formula, space group, system, method, remark, formation energy [eV/atom], measured
NdIrInAl₃Ga, "Fmmm, orthorhombic", -, DFT (PBEsol), not the ground state, -0.6, -
ZrTiCo₂Ni₁₂, "I4/mmm, tetragonal", -, DFT-LDA, -, -0.2, -
LuPtAl, Pnma, -, MACE-MPA-0 (machine-learned potential), -, -1.2, -
Pt₅Sn, "C2/m, monoclinic", -, HSE06 hybrid DFT, doubtful: it includes the strain energy of another functional's geometry, -0.3, -
PtSSe, "C2/m, monoclinic", "ultrathin sheet, 1-layer", PET-MAD-S 1.6 (machine-learned potential), doubtful: it includes the strain energy of another functional's geometry, -0.4, -
MgYPd2, P4/mmm, -, DFT (PBEsol), -, -0.8, -
Ag₂ClI, "I-42d, tetragonal", -, PET-OMAD-S (machine-learned potential), -, -0.3, -
ZrTaCo3Ni, R3m, -, BEEF-vdW, -, -0.2, -
Ba₂PtGa, "R3m, rhombohedral", -, rev-vdW-DF2, doubtful: it includes the strain energy of another functional's geometry, -0.6, -
Ba₂Sc₂Au₂Te₃Se₃, "Pm, monoclinic", -, HSE06 hybrid DFT, -, -1.4, -
HfZr₃Fe₄Cu₂, "P1, triclinic", -, r²SCAN+rVV10, -, 0.1, -
PbO, "P6₃mc, hexagonal", "ultrathin sheet, 1-layer", vdW-DF-cx, doubtful: it includes the strain energy of another functional's geometry, -1.0, -
PbZrO₃, "R-3, rhombohedral", -, r²SCAN+rVV10, doubtful: it includes the strain energy of another functional's geometry, -2.8, -
HfZrSnS6, R3, "sheet, 1 layer", rVV10, -, -1.2, -
Zr₂TiVN₄, "R3m, rhombohedral", -, PET-OMAD-S (machine-learned potential), -, -1.7, -
HfZrVTe₂Se₄, "P1, triclinic", -, r²SCAN+D3(BJ), -, -1.1, -
RaAg₂SiSe₄, "I222, orthorhombic", -, DFT (PBEsol), -, -0.7, -
In₃AlGa₂Sb₆, "P31m, trigonal", -, DFT (PBEsol), -, -0.1, -
ZnSiO3, R3m, -, SCAN, doubtful: it includes the strain energy of another functional's geometry, -2.2, ZnSiO3 (phase not stated): formation enthalpy -1260 kJ/mol (298 K)
Cs₂HgF₆, "Fm-3m, cubic", -, r2SCAN meta-GGA, -, -2.0, -
Co₂AgCu₂, "P3m1, trigonal", -, AM05, doubtful: it includes the strain energy of another functional's geometry, 0.2, -
Ru₂Ir₂CuAl₃, "R-3m, rhombohedral", -, HSE06 hybrid DFT, doubtful: it includes the strain energy of another functional's geometry, -0.7, -
ScPd₁₄Zn, "P4/mmm, tetragonal", -, PET-OMat-S (machine-learned potential), -, -0.3, -
Zr₅Ru₄Cu, "P4/mmm, tetragonal", -, MACE-MPA-0 (machine-learned potential), -, -0.5, -